{"formula": "Sr2Cu2HfSe5", "sg": "C2/m", "xc": "r²SCAN+rVV10", "formation energy per atom [eV/atom]": -1.5}
{"formula": "Mn2Pd3CuIn2", "sg": "R3m", "xc": "r2SCAN", "formation energy per atom [eV/atom]": -0.4}
{"formula": "M-gadolinium tantalate", "case": "face: (0 1 1)", "xc": "r2SCAN", "surface energy weighted by Wulff facet area fractions [J/m²]": 1.08, "area fraction of the dominant facet family in the Wulff shape [%]": 30, "flatness of the equilibrium crystal habit": 1.363, "elongation of the equilibrium crystal shape": 1.16, "sphericity Ψ of the equilibrium particle shape": 0.91, "formation energy of a 5 nm nanoparticle [eV/atom]": -3.395}
{"formula": "LiPd6Pb", "sg": "Fm-3m", "xc": "r2SCAN", "bulk modulus K [GPa]": 139}
{"formula": "Ti2Al", "sg": "I4/mcm", "case": "(211) slab", "xc": "r2SCAN", "work function [eV]": 4.1}
{"formula": "AgAuS2", "sg": "C2/m", "xc": "HSE06", "calculated band gap [eV]": 0.2}
{"formula": "NaHf3N4", "sg": "Cmmm", "case": "(021) surface", "xc": "r2SCAN", "surface energy [J/m²]": 1.3}
{"formula": "Na2CuAs", "sg": "Cmcm", "xc": "r²SCAN+rVV10", "formation energy per atom [eV/atom]": -0.5}